First-principles data

HSE run on wurtzite aluminum nitride, interstitial N complexed with a substitutional Ga impurity at the Al site, charge +2, spin 1/2, about C1 symmetry, nucleus: N with 4 Al at 1.83 to 1.90 Å, 3.7 Å from the atom with the most spin finished: principal ¹⁴N hyperfine value (smallest in size) = 3.03 MHz, principal ¹⁴N hyperfine value (middle in size) = 3.07 MHz, principal ¹⁴N hyperfine value (largest in size) = 7.63 MHz, core-polarization part of the isotropic ¹⁴N hyperfine coupling = -1.37 MHz
HSE run on wurtzite gallium(III) nitride, substitutional Pb impurity at the Ga site, charge 0, spin 1/2, about C3v symmetry, nucleus: N with 3 Ga at 1.92 to 1.93 Å and 1 Pb at 2.23 Å, 3.66 Å from the atom with the most spin, mean of 3 alike finished: principal ¹⁴N hyperfine value (smallest in size) = 43.8 MHz, principal ¹⁴N hyperfine value (middle in size) = 43.9 MHz, principal ¹⁴N hyperfine value (largest in size) = 70.3 MHz, core-polarization part of the isotropic ¹⁴N hyperfine coupling = -8.25 MHz
HSE run on zinc blende boron nitride, H in an interstitial position complexed with a B vacancy, charge +1, spin 3/2, about C3v symmetry, nucleus: N with 4 B at 1.56 to 1.57 Å, 2.41 Å from the atom with the most spin, mean of 6 alike (remark: a state with opposed spins is lower; not HSE06's ground state) finished: principal ¹⁴N hyperfine value (smallest in size) = 1.27 MHz, principal ¹⁴N hyperfine value (middle in size) = 1.30 MHz, principal ¹⁴N hyperfine value (largest in size) = 4.80 MHz, core-polarization part of the isotropic ¹⁴N hyperfine coupling = -1.09 MHz
HSE run on Si2N2O (Cmc21), Co on Si's site, charge -2, spin 3/2, about C1 symmetry, nucleus: N with 2 Si at 1.65 Å and 1 Co at 1.96 Å, 1.96 Å from the atom with the most spin, the higher in isotropic coupling's size of 2 such finished: principal ¹⁴N hyperfine value (smallest in size) = 3.97 MHz, principal ¹⁴N hyperfine value (middle in size) = 4.51 MHz, principal ¹⁴N hyperfine value (largest in size) = 6.75 MHz, core-polarization part of the isotropic ¹⁴N hyperfine coupling = -0.63 MHz
HSE run on carbon (#227), S at a substitutional site complexed with N at a substitutional site, charge +2, spin 1/2, about C3v symmetry, nucleus: N with 3 C at 1.49 Å and 1 S at 1.98 Å, part of the defect and with the most spin finished: principal ¹⁴N hyperfine value (smallest in size) = 70.2 MHz, principal ¹⁴N hyperfine value (middle in size) = 70.2 MHz, principal ¹⁴N hyperfine value (largest in size) = 156 MHz, core-polarization part of the isotropic ¹⁴N hyperfine coupling = -29.0 MHz